crystal & system & theory & remark & result \\
\hline
Rh(acac)(CO)$_2$ adsorbed on the (111) surface of Rh precovered by Al at 11.4 per nm² & 1.57 nm² cell, acac: acetylacetonate & rev-vdW-DF2 & the surface itself rearranges; a bond is so stretched that an adsorbate may be little more than its pieces; it may split as it lands; the layer has a lower arrangement that the search missed; the search may have missed a lower arrangement of the layer & q$_{Bader}$(ads) -3.62 e; ΔΦ$_{ads}$ -0.14 eV; highest adsorbate normal-mode frequency (harmonic approximation) 3042 1/cm \\
cyclic C(CH)CHCHCHCH adsorbed on the Ir(100) surface & - & rev-vdW-DF2 & - & q$_{Bader}$(ads) -0.38 e; work function change upon adsorption at one adsorbate per 1.19 nm² -0.93 eV; highest adsorbate normal-mode frequency (harmonic approximation) 3057 1/cm \\
Ni(tmeda)Cl adsorbed on Al-terminated NiAl(100) & tmeda: tetramethylethylenediamine & rev-vdW-DF2 & - & q$_{Bader}$(ads) -1.95 e; work function change upon adsorption at one adsorbate per 1.49 nm² -1.11 eV; highest adsorbate normal-mode frequency (harmonic approximation) 3067 1/cm \\
MoF$_6$ on the (110) surface of molybdenum precovered with 10.7 oxygen atoms per nm² & surface cell area 1.12 nm² & rev-vdW-DF2 & the layer rearranges into a higher form than its reference, and a lower one may exist; an adsorbed state may be short-lived; the layer has a lower arrangement that the search missed & q$_{Bader}$(ads) -1.03 e; ΔΦ$_{ads}$ 0.44 eV; highest adsorbate normal-mode frequency (harmonic approximation) 687 1/cm \\
RuCp2 adsorbed on Ru(10-15) precovered with 8.9 NH per nm² & 1.69 nm² cell & rev-vdW-DF2 & - & q$_{Bader}$(ads) -0.04 e; ΔΦ$_{ads}$ -0.17 eV; highest adsorbate normal-mode frequency (harmonic approximation) 3147 1/cm \\